First-principles data

DFT (PBE) gives PdNi3GeSi in Pmma (at 6 GPa) a maximum first-shell bond length around palladium of 2.778 Å and a change in cell volume of -3.206 %.
GLLB-SC gives cubic BaTiO$_3$ in Pm$\bar{3}$m, #221 ((110) biaxial strain, ε$_∥$ = -4.5%, ε$_⊥$ = 0) a hole effective mass (harmonic mean over directions) of 0.622 m_e.
r2SCAN meta-GGA gives CdHgZnTe$_3$ in Imm2, #44 ((001) in-plane biaxial strain of +1.5%) a conduction-band effective mass of 0.05 m_e.
r²SCAN+rVV10 predicts that ZnSn$_3$O$_4$ in P4mm, #99 (at p = 6 GPa) has a computed direct band gap of 1.607 eV.
PBE+D3(BJ) gives ScAl2B3N6 in Amm2 (remark: doubtful) a hole effective mass (harmonic mean over directions) of 0.937 m_e.
DFT (PBEsol) gives VW$_2$ in Fmmm, #69 ((001) biaxial strain, ε$_∥$ = +1.6%, ε$_⊥$ = 0) a density of electronic states g(E) within roughly 0.2 eV on either side of the Fermi level of 0.570 states/eV per atom, an average electron speed at the Fermi level of 6.035 10⁵ m/s, a strain-induced change in total energy of 14.93 meV/atom and a mean in-plane stress σ$_∥$ (positive = tensile) of 9.621 GPa.
DFT (PBEsol) predicts that Zr$_3$N$_4$ in Fd$\bar{3}$m, #227 has a Hill-averaged Poisson ratio of 0.328, a longitudinal wave speed c$_L$ in a polycrystal of 7.509 km s⁻¹, a v$_t$ (polycrystal) of 3.799 km s⁻¹ and a Debye temperature Θ$_D$ from the average sound velocity of 533.8 K.
rev-vdW-DF2 gives ZrMoTe4 in P-6m2 (+3% biaxial strain in the (0001) plane) a lattice constant a of 3.824 Å, a lattice parameter c of 13.74 Å, a crystallographic density D$_x$ of 6.659 g cm⁻³, a mean nearest-neighbor separation of 2.851 Å, a shortest Mo nearest-neighbour distance of 2.799 Å and a maximum first-shell bond length around molybdenum of 2.799 Å.